DFT results

With r2SCAN+rVV10, we obtain for the band of the antisymmetric Si-O stretch of O bonded to two Si (one mode per cell) at the reacting site before the step Si-O-H* + HfCl4 → Si-O-HfCl3* + HCl (earlier: SiCl4 binds at O-H and loses Cl as HCl, then H2O replaces the grafted group's Cl with OH, releasing HCl (three times)) on (101) surface of α-cristobalite SiO2 with 4.9 Q³ silanols/nm² (1.6 nm² cell) (remark: such values missed their lab check in r2SCAN+rVV10) a harm. freq. of 1194 cm⁻¹ and a harmonic band position after H → D exchange of 1194 cm⁻¹.